We ran PET-MAD-S 1.6 (machine-learned potential) on CsTi2CP (P4mm) and found that its volume per atom is 24 Å³/atom. We ran SevenNet-l3i5 (machine-learned potential) on NbSiC2 (P3m1) and found that its bulk modulus is 192 GPa. When KCrP2O7 (C2) is calculated with r²SCAN, the total magnetic moment per atom is 0.3 Bohr magnetons per atom. When Sc2InAl3N6 (Amm2) is calculated with PET-MAD-S 1.6 (machine-learned potential), the lowest zone-centre optic mode frequency (negative when imaginary) is 37.89 cm^-1.